Computed values

Crystal	Case	Method	Remark	Result
gas-phase dissociation ZnEtF⁺ → ZnF + C2H5⁺	-	ωB97M-V//ωB97X-D3(BJ)	not checked against measurements	dissociation energy at 0 K 1.21 eV
an isolated pair of neutral C and Cr atoms	lowest electronic state found, classical scattering by the repulsive part of the potential, by centre-of-mass energy	scalar-relativistic ωB97M-V	not checked against measurements	cross section for momentum transfer at an energy of 100 eV 1.83 Å²; cross section for momentum transfer at an energy of 300 eV 1.08 Å²; cross section for momentum transfer at an energy of 1000 eV 0.483 Å²; cross section for momentum transfer at an energy of 3000 eV 0.194 Å²